Compound & Symmetry & System & Theory & Remark & Result \\
\hline
ordered Ga$_{0.5}$In$_{0.5}$N & C2/m & - & PBEsol & doubtful & total (electronic + ionic) dielectric constant 49.1 \\
ordered W$_{0.5}$Mo$_{0.5}$S$_{2}$ & Pmmn & 2D form, number of layers: 1 & MACE-MPA-0+D3(BJ) (machine-learned potential) & - & formation enthalpy -0.88 eV per atom \\
Al4As3Sb & Cm & (010) surface, 4.1 Å film & PBEsol & - & electron affinity (EA) 3.80 eV \\
HfSSe & P2/m & - & HSE06@PBE & - & computed energy band gap 1.36 eV \\
La$_{2}$NiSnO$_{6}$ & P2$_{1}$/c & - & CHGNet 0.3.0 (machine-learned potential) & - & Voigt–Reuss–Hill shear modulus 42.64 GPa; VRH-averaged elastic modulus E 113.9 GPa; Poisson's ratio from the Hill-averaged bulk and shear moduli 0.335; longitudinal sound speed in the polycrystalline material 5.001 km s⁻¹; transverse acoustic velocity v$_{T}$ in polycrystalline form 2.489 km s⁻¹; elastic Debye temperature θ$_{D}$ 351.0 K \\
PdSe & P63/mmc & (11-20) surface, 7.6 Å film & PET-MAD-S 1.6 (machine-learned potential) & - & surface energy per unit area 0.51 J m⁻² \\
NiPt & P$\bar{6}$m2 & (11$\bar{2}$0) surface, film 8.0 angstroms in thickness & r2SCAN & - & D(E) averaged from about 0.2 eV below to about 0.2 eV above E$_{F}$ 0.856 states/eV per atom; spin polarization ratio near the Fermi energy -64.26 %; maximum atom-resolved spin moment 1.072 μ_B \\
CdI2-type FeBr$_{2}$ & P$\bar{3}$m1 & 2D form, number of layers: 1 & PBE & - & D(E) averaged from about 0.2 eV below to about 0.2 eV above E$_{F}$ 0.864 states/eV per atom; spin polarization ratio near the Fermi energy -100 %; maximum atom-resolved spin moment 3.384 μ_B \\